When Bi₂In₄S₉ in P3̄c1 is calculated with DFT (r2SCAN), the m* of holes parallel to the (001) plane is 1.6 m_0 and the c-axis hole mass mh,c is 1.3 m_0.

We ran r2SCAN with spin–orbit coupling on RbScSnBr6 in P312 and found that its r2SCAN band gap with spin-orbit coupling is 2.70 eV.

When NbPd4Cu5 in P-1 is calculated with DFT (r2SCAN), the 4d orbital population per Nb atom (occupied states) is 4.2, the centre of gravity of the occupied Nb 4d states with respect to the Fermi energy is -3.23 eV, the 4d orbital population per Pd atom (occupied states) is 9.3, the centre of gravity of the occupied Pd 4d states with respect to the Fermi energy is -3.41 eV, the 3d orbital population per Cu atom (occupied states) is 9.7 and the centre of gravity of the occupied Cu 3d states with respect to the Fermi energy is -2.71 eV.

We ran r2SCAN shifted to the HSE06 gap on Li6H4O in Cmcm and found that its direct absorption onset at α = 1 μm⁻¹ is 5.11 eV, its computed offset of the absorption onset above the band gap is 0.31 eV, its direct absorption onset at α = 10 μm⁻¹ is 5.27 eV, its linear absorption coefficient (direct transitions, 589 nm) is 0.00 per μm and its ideal solar cell efficiency for a 0.5 μm thick absorber with direct absorption only is 0.0 %.